| compound | symmetry | method | calculated energy gap [eV] |
|---|---|---|---|
| monoclinic BaBiF5 | P21/c | HSE06 | 6.52 |